DFT results

GGA-PBEsol predicts that IrSbSe (P2₁/c) (remark: doubtful: the gap is so narrow that the bands may be inverted) has a hole mass (harmonic mean over directions) of 0.318 m_e.
GGA-PBEsol gives CoNi₄Al₅ (P3m1) (-3.6% biaxial strain in the (0001) plane) a net moment of 0.13 μB per atom.